Q: What does r2SCAN+D4 give for HfZr$_2$Se$_6$ (P$\bar{3}$m1, trigonal)?
A: The ρ is 5.94 g/cc and the signed distance to the hull of all other phases (positive above) is 1 meV/atom.

Task: estimate the r2SCAN meta-GGA result for Pt3Au2 (R-3m).
Answer: ρ 20.20 g/cc, signed distance to the hull of all other phases (positive above) 34 meV/atom, cohesive energy 4.74 eV per atom and electronic DOS g(E$_F$) 1.03 per eV per atom

Task: estimate the r2SCAN meta-GGA result for YAlSb (P4/nmm, tetragonal).
Answer: ρ 5.24 g/cc, signed distance to the hull of all other phases (positive above) 301 meV/atom, cohesive energy 4.05 eV per atom and electronic DOS g(E$_F$) 0.37 per eV per atom

Q: What does r2SCAN+rVV10 give for BaRhPdBi$_2$ (P2$_1$/m, monoclinic)?
A: The ρ is 10.05 g/cc, the signed distance to the hull of all other phases (positive above) is -1 meV/atom, the cohesive energy is 4.14 eV per atom and the electronic DOS g(E$_F$) is 0.61 per eV per atom.

Q: What does r2SCAN meta-GGA give for CaAl2Si2-type BaMg$_2$As$_2$?
A: The ρ is 4.13 g/cc, the signed distance to the hull of all other phases (positive above) is -123 meV/atom and the cohesive energy is 3.39 eV per atom.

Task: estimate the r2SCAN meta-GGA result for GdTa$_3$O$_9$ (P2$_1$/m, monoclinic).
Answer: ρ 8.58 g/cc, signed distance to the hull of all other phases (positive above) -1 meV/atom and cohesive energy 7.41 eV per atom

Q: What does r2SCAN meta-GGA give for La$_3$RuSbSiO$_2$Br (P4/nmm, tetragonal)?
A: The ρ is 6.57 g/cc, the signed distance to the hull of all other phases (positive above) is 19 meV/atom, the cohesive energy is 5.93 eV per atom and the electronic DOS g(E$_F$) is 0.22 per eV per atom.

Task: estimate the r2SCAN meta-GGA result for InTi$_4$N$_5$ (R$\bar{3}$m, rhombohedral).
Answer: ρ 5.67 g/cc, signed distance to the hull of all other phases (positive above) 55 meV/atom, cohesive energy 6.05 eV per atom and electronic DOS g(E$_F$) 0.23 per eV per atom

Task: estimate the r2SCAN+U result for VP$_2$O$_7$ (C2/c, monoclinic).
Answer: ρ 3.09 g/cc and signed distance to the hull of all other phases (positive above) 20 meV/atom

Task: estimate the r2SCAN+U result for CsRb$_3$V$_4$F$_{12}$ (P6$_3$/mmc, hexagonal).
Answer: ρ 4.45 g/cc and signed distance to the hull of all other phases (positive above) 13 meV/atom

Q: What does r2SCAN+rVV10 give for Ba2CuP (P63/mmc)?
A: The ρ is 4.66 g/cc, the signed distance to the hull of all other phases (positive above) is 155 meV/atom and the cohesive energy is 3.67 eV per atom.

Q: What does r2SCAN meta-GGA give for Na$_4$Cu$_6$Mg$_2$As$_4$SeS$_{12}$ (I$\bar{4}$2m, tetragonal)?
A: The ρ is 3.26 g/cc, the signed distance to the hull of all other phases (positive above) is 92 meV/atom and the cohesive energy is 3.41 eV per atom.

Task: estimate the r2SCAN meta-GGA result for CuSbTe (P1, triclinic).
Answer: ρ 6.35 g/cc, cohesive energy 2.88 eV per atom and electronic DOS g(E$_F$) 0.525 per eV per atom

Task: estimate the r2SCAN+rVV10 result for Na$_2$Zr$_3$As$_3$S$_2$ (I4/mmm, tetragonal).
Answer: ρ 4.84 g/cc, signed distance to the hull of all other phases (positive above) 58 meV/atom, cohesive energy 4.89 eV per atom and electronic DOS g(E$_F$) 0.37 per eV per atom

Task: estimate the r2SCAN meta-GGA result for CsTlZnB$_2$O$_5$ (P2$_1$/c, monoclinic).
Answer: ρ 5.11 g/cc, signed distance to the hull of all other phases (positive above) 43 meV/atom and cohesive energy 5.14 eV per atom

Task: estimate the r2SCAN meta-GGA result for Y$_3$Zr$_2$Sn$_2$Sb (P4/nmm, tetragonal).
Answer: ρ 6.15 g/cc, signed distance to the hull of all other phases (positive above) 2 meV/atom, cohesive energy 4.98 eV per atom and electronic DOS g(E$_F$) 0.46 per eV per atom

Task: estimate the r2SCAN+U+rVV10 result for Ag$_2$CoO$_2$ (R$\bar{3}$m, rhombohedral).
Answer: ρ 8.88 g/cc, signed distance to the hull of all other phases (positive above) 52 meV/atom and electronic DOS g(E$_F$) 0.08 per eV per atom

Q: What does GGA-PBEsol give for Ca4MgIr2ICl (I4/mcm)?
A: The ρ is 5.44 g/cc, the signed distance to the hull of all other phases (positive above) is 39 meV/atom and the electronic DOS g(E$_F$) is 0.46 per eV per atom.

Task: estimate the r2SCAN meta-GGA result for La$_3$O$_3$(O$_2$)$_2$ (C2/m, monoclinic).
Answer: ρ 5.74 g/cc, signed distance to the hull of all other phases (positive above) 69 meV/atom and cohesive energy 5.93 eV per atom

Experiment gives AlAs (F-43m) a density of 3.73 g/cm³ (300 K) and a cohesive energy of 178 kcal/mol.
Task: estimate the r2SCAN+rVV10 result for AlAs (P6$_3$mc, hexagonal).
Answer: ρ 3.72 g/cc, signed distance to the hull of all other phases (positive above) -605 meV/atom and cohesive energy 4.01 eV per atom

Q: What does r2SCAN meta-GGA give for Sc$_2$MgCu$_2$ (P4/mbm, tetragonal)?
A: The ρ is 4.40 g/cc, the signed distance to the hull of all other phases (positive above) is -6 meV/atom, the cohesive energy is 3.74 eV per atom and the electronic DOS g(E$_F$) is 1.01 per eV per atom.

Task: estimate the r2SCAN+U result for WSi$_2$O$_6$ (C2/c, monoclinic).
Answer: ρ 5.02 g/cc and signed distance to the hull of all other phases (positive above) 84 meV/atom

Measurements on LaBO3 (high-temperature monoclinic, P21/m) find a density of 5.12 g/cm³ (X-ray density).
Q: What does r2SCAN meta-GGA give for LaBO$_3$ (P2$_1$3, cubic)?
A: The ρ is 4.67 g/cc and the cohesive energy is 6.96 eV per atom.

Q: What does r2SCAN meta-GGA give for ThGaAl$_{44}$Si$_{14}$ (P4/m, tetragonal)?
A: The ρ is 3.29 g/cc, the signed distance to the hull of all other phases (positive above) is 178 meV/atom, the cohesive energy is 3.73 eV per atom and the electronic DOS g(E$_F$) is 0.38 per eV per atom.